interstitial O near the interface of amorphous HfO2 on amorphous InGaZnO4, 4.5 Å into the amorphous InGaZnO4 from interface 2, bonded to 2 O at charge +2, bonded to 1 In + 2 Zn at charge -2; r2SCAN (remark: one site in one model; the glass itself may hold the carrier; not converged with the cell's size; the same calculation in HSE06 missed its lab check); Et − Ev (+1/0), a-InGaZnO4: 0.54 eV
carbon on the oxygen site with added hydrogen near the interface of a-Al2O3 on a-InGaZnO4, at a depth of 6.3 Å in amorphous InGaZnO4 from interface 2; r2SCAN (remark: one site in one model; one charge is only metastable; the passivant doesn't stay bonded at the defect; the defect moves or rebonds away from this site; includes a wider rearrangement of the stack; an unsure charge correction; its depth differs with its charge; the same calculation in HSE06 missed its lab check); Et − Ev (+7/+5), a-InGaZnO4: 3.54 eV
C_O defect near the interface between amorphous SiO2 and the amorphous InGaZnO4 beneath it, at a depth of 1.7 Å in amorphous InGaZnO4 from interface 1; TASK (remark: one site in one model; one charge is only metastable; the glass itself may hold the carrier; includes a wider rearrangement of the stack; the same calculation in HSE06 missed its lab check); Et − Ev (+1/0), a-InGaZnO4: 2.56 eV